Computed values

Task: estimate the rev-vdW-DF2 result for the chlorine atom adsorbed on the Co/Si termination of CoSi(100) (1.3 Cl atoms/nm², most stable site).
Answer: vibrational frequency of Cl in the fixed host (lowest of three modes) 90 cm⁻¹, vibrational frequency of Cl in the fixed host (middle of three modes) 120 cm⁻¹ and vibrational frequency of Cl in the fixed host (highest of three modes) 247 cm⁻¹

Task: estimate the rev-vdW-DF2 result for interstitial Cl in the subsurface of Co/Si-terminated CoSi2(110) (1.2 Cl atoms/nm², most stable site up to 2.15 Å deep) (remark: metastable, as a structure with a displaced host atom lies over 1 eV lower).
Answer: vibrational frequency of Cl in the fixed host (lowest of three modes) 221 cm⁻¹, vibrational frequency of Cl in the fixed host (middle of three modes) 299 cm⁻¹ and vibrational frequency of Cl in the fixed host (highest of three modes) 394 cm⁻¹